Simulation summary

Formula & Case & Method & net Hirshfeld charge on the Si atom [e] & Least positive chlorine partial atomic charge (Hirshfeld) [e] & Most positive chlorine Hirshfeld atomic charge [e] & net Hirshfeld charge on the Br atom [e] & Si Hirshfeld spin population & Lowest integrated spin density on a single Cl atom (Hirshfeld partitioning) \\
\hline
gaseous SiCl3Br⁻ & doublet, anion of: bromotrichlorosilane & ωB97X-D3(BJ) & 0.14 & -0.31 & -0.23 & -0.38 & 0.48 & 0.04 \\